bare amorphous HfO2, O atom (bonded to H and C, and to Hf of the surface; donating an H bond to O) of intact adsorbed EtOH, coverage 0.84 per nm² by HSE06 ΔSCF on r2SCAN+rVV10 geometries (remark: its lab check passed, but had no case like this; one small patch, and a learned potential made the glass; at best metastable, as a reacted form is lower) → O 1s core-level binding energy (CLBE, from the surface's pre-adsorption vacuum level, aligned to one measured peak) 537.87 eV, ΔBE(O 1s) vs. the substrate peak 2.25 eV
amorphous multicomponent oxide with In, Ga and Zn cations in a mole ratio of 1:2:1, O atom (neighbours Ga at 1.81 Å (which has 4 O), Ga at 1.85 Å (4 O), Zn at 1.98 Å (4 O)), defect-free, quenched sample 5, rearranged to a lower form, 1 eV broadening, energy scale calibrated to ZnO's measured peak by r2SCAN with a full core hole (remark: such values missed their lab check; a learned potential made the glass) → photon energy at which the O K-edge absorption cross section first reaches 0.25 Mb 532.54 eV, absorption-weighted mean photon energy ⟨E⟩ at the O K edge from 528 to 548 eV 539.08 eV, 1st peak energy in O K-XANES (of 3 peaks) 535.1 eV, position of the 2nd of 3 oxygen K-edge absorption peaks 537.6 eV, hν at O K-edge XAS peak 3 of 3 543.8 eV
gaseous CHF2CF2CHF2, name: 1,1,2,2,3,3-hexafluoropropane by binary-encounter-Bethe (BEB) theory on G0W0 levels//ωB97X-D3(BJ) (remark: this method missed its lab check) → total electron-impact ionization cross section at the peak 12.1 Å²
amorphous multicomponent oxide with In, Ga and Zn cations in a mole ratio of 3:1:2, In atom (neighbours O at 2.05, 2.16, 2.23 and 2.23 Å; H at 1.87 Å; nearest metal Zn at 3.13 Å; 1.87 Å from the defect) at an O vacancy with one H 3.6 Å away (charge -1; as H on metal; the missing O was bonded to 3 In and 1 Ga; the metals nearest to the vacant site are Zn at 1.5 Å, Ga at 1.6 Å, In at 2.5 Å, Zn at 2.8 Å and Zn at 3.5 Å) by r²SCAN (remark: such values missed their lab check, which had only other elements; a learned potential made the glass; it may ionize in a larger cell; metals trap two of the electrons, and in HSE06 such forms are almost never as stable as charge +1; the sign means little, as η is near 1) → C_Q(¹¹⁵In) -132 MHz, η (EFG) 0.93